Computed values

CH₃NCH₂* on Al-terminated RuAl(100) was studied in detailed balance with unit sticking on rev-vdW-DF2 (remark: this method missed its lab check on binding energies), where its desorption rate constant at 200 °C, log10(k/s⁻¹) equals 0.9, its desorption rate constant at 300 °C, log10(k/s⁻¹) equals 3.9 and its desorption rate constant at 400 °C, log10(k/s⁻¹) equals 5.9.
Within detailed balance with unit sticking on rev-vdW-DF2, SiH3OC(CH3)(CHC(CH3)(O)) adsorbed on Si-terminated NiSi2(111) (remark: this method missed its lab check on binding energies; a lower, chelated state may have been missed) is found to have a desorption rate constant at 200 °C, log10(k/s⁻¹) of 0.8, a desorption rate constant at 300 °C, log10(k/s⁻¹) of 3.9 and a desorption rate constant at 400 °C, log10(k/s⁻¹) of 6.1.
Within detailed balance with unit sticking on RPBE//rev-vdW-DF2, Al(CH3)Cl2 adsorbed on Al-terminated Al3Ti(110) (remark: the same calculation in rev-vdW-DF2 missed its lab check on binding energies) is found to have a desorption rate constant at 200 °C, log10(k/s⁻¹) of 7.7, a desorption rate constant at 300 °C, log10(k/s⁻¹) of 9.3 and a desorption rate constant at 400 °C, log10(k/s⁻¹) of 10.3.
Within detailed balance with unit sticking on rev-vdW-DF2, AlCl2I adsorbed on Al-terminated γ-TiAl(110) (remark: this method missed its lab check on binding energies; some starts fell apart, so it may be short-lived) is found to have a desorption rate constant at 200 °C, log10(k/s⁻¹) of -4.4, a desorption rate constant at 300 °C, log10(k/s⁻¹) of -0.7 and a desorption rate constant at 400 °C, log10(k/s⁻¹) of 1.9.
Within detailed balance with unit sticking on optB88-vdW//rev-vdW-DF2, PF3 adsorbed on Si-terminated Mo3Si(110) (remark: the same calculation in rev-vdW-DF2 missed its lab check on binding energies) is found to have a desorption rate constant at 200 °C, log10(k/s⁻¹) of 2.3, a desorption rate constant at 300 °C, log10(k/s⁻¹) of 4.7 and a desorption rate constant at 400 °C, log10(k/s⁻¹) of 6.4.
Mo(321) with adsorbed BHBr₂ was studied in detailed balance with unit sticking on r2SCAN+rVV10//rev-vdW-DF2 (remark: the same calculation in rev-vdW-DF2 missed its lab check on binding energies), where its desorption rate constant at 200 °C, log10(k/s⁻¹) equals -16.5, its desorption rate constant at 300 °C, log10(k/s⁻¹) equals -10.7 and its desorption rate constant at 400 °C, log10(k/s⁻¹) equals -6.7.
the Ru(acetylacetonate)3 adsorbate on the Ru(101̄5) slab (acac: acetylacetonate) was studied in detailed balance with unit sticking on optB88-vdW//rev-vdW-DF2 (remark: the same calculation in rev-vdW-DF2 missed its lab check on binding energies), where its desorption rate constant at 200 °C, log10(k/s⁻¹) equals -37.8, its desorption rate constant at 300 °C, log10(k/s⁻¹) equals -27.3 and its desorption rate constant at 400 °C, log10(k/s⁻¹) equals -19.9.
Ir(111) with adsorbed cyclo-CH₂CH₂CH₂CH₂CH₂CH₂ was studied in detailed balance with unit sticking on optB88-vdW//rev-vdW-DF2 (remark: the same calculation in rev-vdW-DF2 missed its lab check on binding energies), where its desorption rate constant at 200 °C, log10(k/s⁻¹) equals 7.0, its desorption rate constant at 300 °C, log10(k/s⁻¹) equals 8.5 and its desorption rate constant at 400 °C, log10(k/s⁻¹) equals 9.5.
the SiF₂ adsorbate on the Co/Si-terminated CoSi₂(110) facet was studied in detailed balance with unit sticking on optB88-vdW//rev-vdW-DF2 (remark: the same calculation in rev-vdW-DF2 missed its lab check on binding energies), where its desorption rate constant at 200 °C, log10(k/s⁻¹) equals -2.5, its desorption rate constant at 300 °C, log10(k/s⁻¹) equals 0.8 and its desorption rate constant at 400 °C, log10(k/s⁻¹) equals 3.1.
N₂H₄ adsorbed on the Mo/N-terminated (001) surface of β-Mo₂N was studied in detailed balance with unit sticking on r2SCAN+rVV10//rev-vdW-DF2 (remark: the same calculation in rev-vdW-DF2 missed its lab check on binding energies), where its desorption rate constant at 200 °C, log10(k/s⁻¹) equals -2.2, its desorption rate constant at 300 °C, log10(k/s⁻¹) equals 1.2 and its desorption rate constant at 400 °C, log10(k/s⁻¹) equals 3.5.
Within detailed balance with unit sticking on r2SCAN+rVV10//rev-vdW-DF2, the SiH₃N(CH₃)₂ adsorbate on the Ni/Si-terminated NiSi(111) facet (remark: the same calculation in rev-vdW-DF2 missed its lab check on binding energies; some starts fell apart, so it may be short-lived) is found to have a desorption rate constant at 200 °C, log10(k/s⁻¹) of 4.3, a desorption rate constant at 300 °C, log10(k/s⁻¹) of 6.6 and a desorption rate constant at 400 °C, log10(k/s⁻¹) of 8.3.
CH3CHNH adsorbed on Rh(111) was studied in detailed balance with unit sticking on optB88-vdW//rev-vdW-DF2 (remark: the same calculation in rev-vdW-DF2 missed its lab check on binding energies), where its desorption rate constant at 200 °C, log10(k/s⁻¹) equals 1.7, its desorption rate constant at 300 °C, log10(k/s⁻¹) equals 4.6 and its desorption rate constant at 400 °C, log10(k/s⁻¹) equals 6.5.